the intermediate in the aqueous cleavage of the Si-N bond of Si(NH2)3-N(SiH3)2 (a cluster model of silicon nitride) by NH2O⁻ (3 further explicit waters, etchant at 1 mol/L, associative path; at this point: adduct) was studied in B3LYP-D4/C-PCM, where its Si-N distance (bond to the leaving group) equals 1.791 Å, its Si-O distance (new bond) equals 1.903 Å and its angle between the new bond and the bond to the leaving group equals 89 degrees. the intermediate in the aqueous cleavage of the Si-N bond of Si(NHSiH3)3-NH2 (a cluster model of silicon nitride) by HF2⁻ with NH4⁺ (3 further explicit waters, etchant at 1 mol/L, its parts already together, associative path; at this point: adduct) was studied in B3LYP-D4/C-PCM, where its Si-N distance (bond to the leaving group) equals 1.968 Å, its Si-F distance (new bond) equals 1.752 Å and its angle between the new bond and the bond to the leaving group equals 179 degrees. Within B3LYP-D4/C-PCM, the fourth transition state in the aqueous cleavage of the Si-N bond of Si(NH2)2F-N(SiH3)2 (a cluster model of silicon nitride) by water (helped by H3PO4) (3 further explicit waters, etchant at 1 mol/L, associative path; at this point: Si-O forms) is found to have a Si-N distance (bond to the leaving group) of 1.741 Å, a magnitude of the imaginary frequency of 58 cm-1, a Si-O distance (forming bond) of 2.835 Å and an angle between the forming bond and the bond to the leaving group of 172 degrees. the fifth transition state in the aqueous cleavage of the Si-N bond of Si(NH2)3-N(SiH3)2 (a cluster model of silicon nitride) by H3PO4 with H3O⁺ (3 further explicit waters, etchant at 1 mol/L, its parts already together, associative path; at this point: 3 H transfers) was studied in B3LYP-D4/C-PCM, where its Si-N distance (bond to the leaving group) equals 1.886 Å and its magnitude of the imaginary frequency equals 502 cm-1.